Calculated properties

When an In atom (bonded to 5 O at 2.08 to 2.22 Å) in amorphous multicomponent oxide with In, Ga and Zn cations in a mole ratio of 3:1:1 (no defects, quench #5) is calculated with LAK on r2SCAN geometries (remark: such values missed their lab check, which had only other elements; a learned potential made the glass), the ¹¹⁵In NMR quadrupolar coupling parameter C_Q is 360 MHz.